Computed values

Task: estimate the PBEsol (partly with r²SCAN force constants) + T-matrix and Boltzmann transport result for a substitutional iron impurity at the silicon site in 4H-silicon carbide (4H polytype, Si(h) site, q = 0, defect concentration 1×10²⁰ cm⁻³) (remark: the same calculation in r2SCAN missed its lab check; from a small supercell, whose images affect the defect strongly).
Answer: avg. phonon-defect scattering rate (ΔIFC only, f = 2 THz) 0.054 ns⁻¹, avg. phonon-defect scattering rate (ΔIFC only, f = 3 THz) 0.28 ns⁻¹, avg. phonon-defect scattering rate (ΔIFC only, f = 4 THz) 0.93 ns⁻¹, avg. phonon-defect scattering rate (ΔIFC only, f = 6 THz) 5.3 ns⁻¹, avg. phonon-defect scattering rate (ΔIFC only, f = 8 THz) 35 ns⁻¹ and avg. phonon-defect scattering rate (ΔIFC only, f = 12 THz) 44 ns⁻¹